Computed values

tetragonal AlCa₂LaN (P4/mmm)
functional: PET-MAD-S 1.6 (machine-learned potential)
bulk modulus B: 58 GPa

tetragonal Na₂Se₄SiZn (I4̄2m)
functional: PBEsol+D4
bulk modulus B: 35 GPa

tetragonal Cs₂HgSe₄Si (I4̄2m)
functional: HISS
bulk modulus B: 21 GPa

tetragonal Ge₂O₈TaY (I4̄m2)
functional: DFT (PBEsol)
bulk modulus B: 199 GPa

orthorhombic AlBiGaP (Pmm2)
functional: DFT (PBEsol)
bulk modulus B: 58 GPa

hexagonal AsCuZn (P6₃mc)
functional: hybrid DFT (HSE06)
bulk modulus B: 75 GPa

Mg2ZrO4 (C2/m)
functional: DFT (LDA)
bulk modulus B: 145 GPa

CuZn2AlTe4 (I-42m)
functional: MACE-MPA-0 (machine-learned potential)
bulk modulus B: 46 GPa

triclinic AuClSe (P1̄)
functional: PET-OMat-S+D3(BJ) (machine-learned potential)
bulk modulus B: 21 GPa

monoclinic AgCo₈Pd (C2/m)
functional: MACE-MPA-0 (machine-learned potential)
bulk modulus B: 165 GPa

orthorhombic Al₃As₃GaSb (Pmm2)
functional: hybrid DFT (HSE06)
bulk modulus B: 69 GPa

monoclinic Ca₂O₇V₂ (C2/m)
functional: PET-OMat-S (machine-learned potential)
bulk modulus B: 72 GPa

tetragonal Al₂SrTe₄ (I422)
functional: PET-OMAD-S (machine-learned potential)
bulk modulus B: 26 GPa

TaRu2Cu (Fm-3m)
functional: BEEF-vdW
bulk modulus B: 222 GPa

hexagonal AlC₂Hf₄Zn (P6̄m2)
functional: DFT (PBEsol)
bulk modulus B: 138 GPa

ScAgSe2 (P2/m)
functional: PET-OMat-S (machine-learned potential)
bulk modulus B: 50 GPa

Ba4MgAl (P4/mmm)
functional: HISS
bulk modulus B: 13 GPa

Sc4PdPt3Zn2 (Cm)
functional: MACE-MPA-0 (machine-learned potential)
bulk modulus B: 107 GPa

monoclinic AsBa₄Mg₂Sb₃ (Cm)
functional: PET-MAD-S 1.6 (machine-learned potential)
bulk modulus B: 33 GPa

orthorhombic Cd₂SSe₂TeZn₂ (Amm2)
functional: Stillinger-Weber (force field)
bulk modulus B: 64 GPa

tetragonal Hg₅S₄Se (I4̄)
functional: PET-OMAD-S (machine-learned potential)
bulk modulus B: 56 GPa

tetragonal SbScSe (P4/nmm)
functional: SOGGA
bulk modulus B: 64 GPa

monoclinic AuCuRb₂Te₂ (C2/m)
functional: DFT (PBEsol)
bulk modulus B: 14 GPa

cubic BaPdSr₃ (Pm3̄m)
functional: DFT (LDA)
bulk modulus B: 23 GPa